compound	space group	theory	highest spin magnetic moment among all atomic sites [Bohr magnetons]
rhombohedral MoLa2MgO6	#148	HSEsol	1.598